* C-type Y2O3, Al_Y-Ge_Y complex, charge state -1, Y site with 6 O neighbours at 2.25–2.33 Å and Y site with 6 O neighbours at 2.28 Å: r²SCAN Bader charge of Y (one atom 4.7 Å from the defect's centre) 2.20 e, Bader charge of Y (mean over 2 atoms 4.9 Å from the defect's centre) 2.20 e, Bader charge of O (one atom 5.0 Å from the defect's centre) -1.46 e, Bader charge of O (one atom 5.4 Å from the defect's centre) -1.46 e, Bader charge of Y (one atom 5.4 Å from the defect's centre) 2.20 e